Computed values

| crystal | space group | case | theory | result |
|---|---|---|---|---|
| HfZr3C2 | P-3m1 | Ta_Hf, 16.7% Ta | MS-B86bl | density of states within about 0.4 eV of the Fermi level 0.762 states/eV per atom |
| Y7Sc7Te2Se12 | P1 | close pair | optB88-vdW | density of states within about 0.4 eV of the Fermi level 0.591 states/eV per atom |
| Y2CrAgC | P4/mmm | Zn_Ag, 1 in 6 | DFT-PBEsol | density of states within about 0.4 eV of the Fermi level 0.581 states/eV per atom; spin polarisation near the Fermi level -18.28 %; net spin moment of the cell 13.68 μB; largest spin moment on one atom 1.945 μB |
| TaNb2O6 | P4_2/mnm | - | DFT-PBEsol | density of states within about 0.4 eV of the Fermi level 0.338 states/eV per atom; shear modulus (Hill average) 103.7 GPa; Young's modulus (Hill average) 272.8 GPa; elastic constant C11 335.1 GPa; elastic constant C12 255.2 GPa; elastic constant C13 163.7 GPa |
| Zr8Bi | I4/mmm | - | DFT (LDA) | density of states within about 0.4 eV of the Fermi level 1.200 states/eV per atom |
| Cu2GeSSe2 | Cm | Ga substituting for Ge, 1 in 5 | hybrid DFT (HSE06) | density of states within about 0.4 eV of the Fermi level 0.141 states/eV per atom |
| Zr3Nb2Ge3 | P6_3/mcm | - | r2SCAN+D3(BJ) | density of states within about 0.4 eV of the Fermi level 0.548 states/eV per atom |
| Ti4Fe5Al | P4/mmm | v_Ti^× (14-fold site), 40-atom cell | DFT-PBEsol | density of states within about 0.4 eV of the Fermi level 0.743 states/eV per atom; spin polarisation near the Fermi level -24.90 %; net spin moment of the cell 4.168 μB; largest spin moment on one atom 1.021 μB |
| YB2C2 | I4/mcm | - | DFT (r2SCAN) | density of states within about 0.4 eV of the Fermi level 0.168 states/eV per atom |
| YRh3B2 | P6/mmm | C_B, 1 in 12 | hybrid DFT (HSE06) | density of states within about 0.4 eV of the Fermi level 0.298 states/eV per atom |
| V4GaC3 | P63/mmc | B substituting for C (site 1 of 2), 16.7% B | optB88-vdW | density of states within about 0.4 eV of the Fermi level 0.434 states/eV per atom |
| ZrTi5C6 | P4/mmm | - | DFT (r2SCAN) | density of states within about 0.4 eV of the Fermi level 0.140 states/eV per atom |
| Hf5TiN5 | C2/m | - | DFT (r2SCAN) | density of states within about 0.4 eV of the Fermi level 0.383 states/eV per atom |
| CoNiCu2 | P3m1 | - | DFT (r2SCAN) | density of states within about 0.4 eV of the Fermi level 0.689 states/eV per atom; spin polarisation near the Fermi level -59.53 %; largest spin moment on one atom 1.975 μB |
| TaIrCo6 | P4/mmm | Ir_Ta^×, 32-atom cell | DFT-PBEsol | density of states within about 0.4 eV of the Fermi level 1.394 states/eV per atom; spin polarisation near the Fermi level -6.18 %; net spin moment of the cell 23.51 μB; largest spin moment on one atom 1.103 μB |
| Y3AuAl3Si2 | P31m | v_Si^×, 27-atom cell | r2SCAN+SOC | density of states within about 0.4 eV of the Fermi level 0.418 states/eV per atom |
| Ti2VS3 | P6_322 | - | DFT-PBEsol | density of states within about 0.4 eV of the Fermi level 0.637 states/eV per atom; energy of mixing from TiS and VS in the P63/mmc structure 2.497 meV/atom |
| Fe6ZnInN2 | Fm-3m | neutral In vacancy, 40-atom cell | DFT (r2SCAN) | density of states within about 0.4 eV of the Fermi level 0.683 states/eV per atom; spin polarisation near the Fermi level -66.63 %; net spin moment of the cell 55.85 μB; largest spin moment on one atom 2.464 μB |
| Ba2AgO3 | Immm | Sb_Ag, 1 in 5 | DFT (r2SCAN) | density of states within about 0.4 eV of the Fermi level 0.109 states/eV per atom |
| Hf4Mn2Fe5Co | C2/m | - | hybrid DFT (HSE06) | density of states within about 0.4 eV of the Fermi level 0.299 states/eV per atom; spin polarisation near the Fermi level 20.97 %; largest spin moment on one atom 3.130 μB |
| Ti5SbP2 | I4/mcm | - | LAK | density of states within about 0.4 eV of the Fermi level 0.586 states/eV per atom |
| zirconium trialuminide (ZrAl3) | C2/m | H_i^×, 32-atom cell | DFT (r2SCAN) | density of states within about 0.4 eV of the Fermi level 0.245 states/eV per atom |
| Y7Co2Te2 | Imm2 | Se_Te (8-fold site), 1 in 6 | hybrid DFT (HSE06) | density of states within about 0.4 eV of the Fermi level 0.623 states/eV per atom |
| Ti9VSi6 | P312 | - | DFT-PBEsol | density of states within about 0.4 eV of the Fermi level 0.693 states/eV per atom |
| Nb4IrPd3Si4 | Pm | Ta substituting for Nb (site 3 of 4), 1 in 8 | vdW-DF2 | density of states within about 0.4 eV of the Fermi level 0.530 states/eV per atom |
| Mn5ZnGa4 | P4/mmm | - | DFT-PBEsol | density of states within about 0.4 eV of the Fermi level 0.573 states/eV per atom; spin polarisation near the Fermi level -29.41 %; largest spin moment on one atom 2.517 μB |
| Ba4GaO | Pmn21 | - | vdW-DF3-opt2 | density of states within about 0.4 eV of the Fermi level 0.973 states/eV per atom |
| RuAl6 | Cmcm | - | hybrid DFT (HSE06) | density of states within about 0.4 eV of the Fermi level 0.222 states/eV per atom |
| TaNb2MoCo8 | Cm | v_Co^× (site 1 of 4), 36-atom cell | DFT (r2SCAN) | density of states within about 0.4 eV of the Fermi level 1.071 states/eV per atom; spin polarisation near the Fermi level -10.77 %; net spin moment of the cell 41.63 μB; largest spin moment on one atom 1.780 μB |
| Y4GeBiSe2 | P2/m | Se_i^×, 32-atom cell | rev-vdW-DF2 | density of states within about 0.4 eV of the Fermi level 0.280 states/eV per atom |
| Mo2Ga2C | P6_3/mmc | - | DFT (r2SCAN) | density of states within about 0.4 eV of the Fermi level 0.403 states/eV per atom |
| VGa3 | I4/mmm | Hg_Ga (site 2 of 2), 1 in 27 | DFT (r2SCAN) | density of states within about 0.4 eV of the Fermi level 0.282 states/eV per atom |